Calculated properties

crystal  space group  case  method  remark  result
WSi2  -  [1-11] step on the (110) surface, unreconstructed single-height step, C11b lattice, vicinal (4 3 -1) slab with 13.7 Å terraces, edge termination ranked third in PBEsol energy at midway μ, least coordinated atom W (5 neighbours), off-stoichiometric, missing 1 Si atom per period  GGA-PBEsol  the same calculation in r2SCAN+rVV10 missed its lab check  ledge energy per edge period with μ at the mean of its pure-element bounds 1938 meV; formation energy per unit length of step edge (chemical potentials centered between the pure-element bounds) 429.0 meV/Å; ledge energy per edge period in equilibrium with a pure tungsten reservoir 1603 meV; ledge energy per edge period in equilibrium with a pure silicon reservoir 2274 meV
monoclinic HfO2(-111) bearing 2.3 terminal OH and 2.3 bridging OH per nm² (hydroxylated)  -  reaction O-H* + TaF5 → O-TaF4* + HF (first ligand exchange), simulation cell of area 1.31 nm²  rev-vdW-DF2//r²SCAN+rVV10  r2SCAN+rVV10 missed its lab check on barriers; a higher saddle may lie on the way; a lower path may exist  energy barrier relative to the adsorbed reactants 1.14 eV; energy of the transition state with respect to the infinitely separated reactants -1.97 eV; reverse activation barrier from an intermediate 0.75 eV; overall energy barrier including desorption (largest rise from any state to a subsequent one) 1.75 eV
HfSiO4  I41/amd  Ru on Si's site  DD-RSH-CAM  -  nearest-neighbour Ru–O distance, charge state +3 1.68 Å; Ru displacement from the ideal lattice site, charge state +3 0.38 Å; nearest-neighbour Ru–O distance, charge state +2 1.71 Å; Ru displacement from the ideal lattice site, charge state +2 0.00 Å; nearest-neighbour Ru–O distance, charge state +1 1.78 Å; Ru displacement from the ideal lattice site, charge state +1 0.00 Å
rhombohedral AlLaO3  R-3c  Sb_{Al} defect, net spin moment: 1 μB for charge +1, 0 μB for charge 0  HSE  one charge is never the lowest (negative U); such values missed their lab check  lattice relaxation energy in charge state +1, starting from the relaxed structure of charge state 0 1.51 eV; Huang–Rhys factor in charge state +1, starting from the geometry of charge state 0 60; ħΩ (charge +1, +1/0 configuration coordinate) 21 meV; lattice relaxation energy in charge state 0, starting from the relaxed structure of charge state +1 1.81 eV; Huang–Rhys factor in charge state 0, starting from the geometry of charge state +1 45; ħΩ (charge 0, +1/0 configuration coordinate) 36 meV
Si  Fd-3m  beryllium impurity on a silicon site at a pure-edge Lomer dislocation, Burgers vector 1/2⟨110⟩, line along ⟨110⟩, glide plane (001), core structure: 5/7 ring, one defect per 15.4 Å of line  HSE06 on r²SCAN geometries  the same calculation in r2SCAN missed its lab check; the crystal between the cell's cores is strongly sheared  defect–dislocation binding energy at EF = EV + 0.23 eV, positive for attraction 1.07 eV; defect–dislocation binding energy at EF = EV + 0.93 eV, positive for attraction 0.64 eV
La_Sr-doped cubic SrTiO3 (Pm-3m) at 12.5% Sr-site occupancy (2.1×10^21 cm^-3)  -  periodic charge-neutral doping, pristine r2SCAN lattice constants, SOC not included  LAK on r²SCAN geometries  the same calculation in HSE06 missed its lab check; forms that distort the whole host were lower  theoretical doping-induced band gap change between the host-like band edges 0.232 eV
ZnGaInO4  P2/m  Li_{Zn}–Sn_{Ga} center, Ga and Zn ordered in rows, charge +1, spin 1/2, about C1 symmetry, nucleus: O with 2 Ga at 1.91 to 2.12 Å and 2 Zn at 1.97 to 2.01 Å, 2.69 Å from the atom with the most spin  r²SCAN on HSE06 geometries  in a test radical the isotropic part was over 25% off the all-electron value  ¹⁷O isotropic hyperfine coupling constant -5.40 MHz; axial component of the ¹⁷O hyperfine tensor, (A∥ − A_iso)/2 -7.21 MHz
bixbyite In2O3  Ia-3  C on O's site next to W on In's site, in its lowest form at each charge  HSE  an unsure charge correction; not checked against measurements  pressure coefficient of ε(+3/+1) − EV -17 meV/GPa; rate of change with pressure of EC − ET for the (+3/+1) level 54 meV/GPa
amorphous ternary oxide containing indium and gallium in a mole ratio of 1 to 1  -  O atom (bonded to 2 In and 2 Ga at 2.01 to 2.11 Å), sample 6, generated by quenching, no defect introduced  r²SCAN  such values missed their lab check; a learned potential made the glass  ¹⁷O quadrupole coupling C_Q (eQV_zz/h) 2.20 MHz; quadrupole asymmetry parameter η 0.75
Ni2Al3  P-3m1  S migration by the interstitial mechanism, at rest S takes a site of Ni and pushes that atom out, in the fastest direction, within the (001) plane, under 1 bar of S2, as if the solution stayed dilute and no compound formed  PBEsol + harmonic transition-state theory on rescaled r²SCAN geometries and vibrations  not checked against measurements; the lowest interstitial has a host atom off its site, which may take a high barrier to reach; in the undisturbed crystal it would dissolve less, bind to vacancies more strongly and perhaps move faster; one saddle of the network is mostly a move of host atoms, with an assumed prefactor; reaching this path from the most stable site may cost more  common logarithm of the permeability coefficient in atoms per metre per second at 100 °C 4.5; common logarithm of the permeability coefficient in atoms per metre per second at 400 °C 10.5; common logarithm of the permeability coefficient in atoms per metre per second at 800 °C 13.3
Si-Si bond cleavage in SiF3-Si(OH)3 (a cluster model of silicon) by HF2⁻ in aqueous solution  -  3 additional explicit water molecules, 1 M etchant, associative mechanism  r²SCAN-D4/SMD//B3LYP-D4  this method missed its lab check  Gibbs free energy barrier at 25 °C (largest rise from the reactants or any preceding minimum) 74.2 kJ mol⁻¹; log10 of the pseudo-first-order Eyring rate constant per bond in s⁻¹ at 25 °C and 1 mol/L etchant -0.2
wurtzite GaN co-doped with Ca (16.7% of cation sites) and Hf (16.7% of cation sites)  -  (0001) thin film, +2% epitaxial strain, one Ga32Ca8Hf8N48 SQS supercell, lowest unconstrained path found for ferroelectric switching of 48 f.u.  HSE06 on r²SCAN+rVV10 geometries  not checked against measurements  polarization switching barrier 58.3 meV per formula unit